DFT results

Calculations on a-Ge₀.₃₃Si₀.₀₈As₀.₁₄Se₀.₄₅ with a learned potential yield a specific mass of 4.333 g/cm3, an atomic number density ρ_0 of 36.124 atoms/nm³ and an average number of nearest neighbors per atom of 2.970.

Calculations on a-Si₀.₂₆C₀.₅₃N₀.₁₄O₀.₀₇ (ρ = 2.955 g/cm³) with r²SCAN+rVV10 (remark: a learned potential made the glass) yield an isochoric specific heat capacity from harmonic phonons at 500 K of 1.05 J/g·K and an isochoric specific heat capacity from harmonic phonons at 600 K of 1.15 J/g·K.

Calculations on amorphous Hf80Si20 oxynitride with 48% N with r²SCAN+rVV10 (remark: a learned potential made the glass) yield an ε_∞ of 5.45 and a static permittivity ε_s of 22.2.

Calculations on amorphous Zr36Si35Hf23Ti6 oxide with r²SCAN+rVV10 (remark: a learned potential made the glass) yield an isochoric specific heat capacity from harmonic phonons at 500 K of 0.538 J/g·K and an isochoric specific heat capacity from harmonic phonons at 600 K of 0.562 J/g·K.

With r²SCAN+rVV10, we obtain for amorphous Hf75Nb25 oxide (remark: a learned potential made the glass) an ε_∞ of 4.59 and a static permittivity ε_s of 20.8.

Calculations on amorphous Hf54Al46 oxynitride with 44% N with r²SCAN with HSE06's shift (remark: a learned potential made the glass) yield a calculated optical band gap (Tauc) of 3.735 eV and a n at 633 nm of 2.220.

With r²SCAN+rVV10, we obtain for amorphous silicon aluminum strontium oxynitride (Al/(Si+Al+Sr) = 0.33, Sr/(Si+Al+Sr) = 0.09, N/(N+O) = 0.5) (remark: a learned potential made the glass; this method failed its lab check; its conductivities tend to be low) a κ_AF at 100 K of 0.438 W/(m·K), a κ_AF at 150 K of 0.676 W/(m·K), a κ_AF at 200 K of 0.855 W/(m·K), a κ_AF at 250 K of 0.987 W/(m·K), a κ_AF at 400 K of 1.22 W/(m·K) and a κ_AF at 500 K of 1.30 W/(m·K).

Calculations on amorphous hafnium aluminum oxynitride (Al/(Hf+Al) = 0.42, N/(N+O) = 0.07) with r²SCAN+rVV10 (remark: a learned potential made the glass) yield an isochoric specific heat capacity from harmonic phonons at 500 K of 0.416 J/g·K and an isochoric specific heat capacity from harmonic phonons at 600 K of 0.433 J/g·K.